Formula  Case  Theory  Result
4H-SiC  complex formed by P on the C site and Be on the Si site, 4H polytype, charge 0, spin 1/2, on the hexagonal site of Si and the quasi-cubic site of C, about C1 symmetry, nucleus: Si with 4 C at 1.86 to 1.90 Å, 4.56 Å from the atom with the most spin  r2SCAN on HSE06 geometries  net unpaired spin inside the atomic Voronoi polyhedron 0.013 electrons
baddeleyite-type HfO2  complex formed by an O self-interstitial and Ti on the Hf site, charge +1, spin 1/2, about C1 symmetry, nucleus: Hf with 8 O at 2.04 to 2.75 Å, 2.75 Å from the atom with the most spin  HSE06  net unpaired spin inside the atomic Voronoi polyhedron -0.004 electrons; integrated p spin density inside the atomic PAW sphere 0.001 electrons; integrated d spin density inside the atomic PAW sphere -0.005 electrons